First-principles data

According to r²SCAN, Fe4PtNi3 (R3m) has a ΔHf of 0.02 eV atom⁻¹.

According to r²SCAN, Ba₂S₃SeTe₂ (Amm2) has a density ρ of 4.981 g/cm3, a mean NN distance of 2.839 angstrom, a mean separation ⟨d⟩ between selenium and its 2 closest neighbors of 2.773 angstrom and a mean separation ⟨d⟩ between sulfur and its 2 closest neighbors of 2.662 angstrom.

According to r²SCAN, CuPt₂Ru₅Zn₂ (C2) has a V/N of 13.7 Å³ per atom.

At the r2SCAN+rVV10 level, a MoO₈TiV₂(1 0 0) slab (Cmm2) (thickness t = 9.7 Å) shows a magnetization M of 0.33 μ_B/atom.

At the GGA-PBEsol level, Al₃Ca₂GaMg₁₀ (C2) shows a V/N of 23.3 Å³ per atom.

At the DFT-LDA level, Ni substituting for Au in V4AuC3 (P63/mmc) (25% Ni) shows an average DOS within approximately ±0.4 eV of the Fermi level of 0.612 states/eV per atom.

At the rVV10 level, SnPt3Se8 (P-3m1) shows an average DOS within approximately ±0.4 eV of the Fermi level of 0.249 states/eV per atom.

According to r²SCAN, a Fe₅NiPt₄(1 1 0) slab (Pmmm) (thickness t = 6.5 Å) has a work function φ of 4.95 eV.

At the GGA-PBEsol level, a Ba-on-Rb substitution (BaRb) in F₆MgNaRb₂ (I4/mmm) (1-in-6 replacement) shows a substitution energy E_sub of -6.46 eV.

At the r2SCAN+rVV10 level, CoRu₃Sc₄ (I4/mmm) shows an average DOS within approximately ±0.2 eV of the Fermi level of 0.697 states/eV per atom.

At the HISS level, Co₂W (Fd3̄m) shows an average DOS within approximately ±0.4 eV of the Fermi level of 0.337 states/eV per atom, a spin polarisation of the electronic states near the Fermi level of 23.18 % and a maximum atom-resolved spin moment of 2.112 μ_B.

At the r²SCAN level, a neutral Ni-on-Hf antisite (NiHf) in Al₃HfNi₄ (R3̄m) (32-atom supercell) shows an average DOS within approximately ±0.4 eV of the Fermi level of 0.519 states/eV per atom.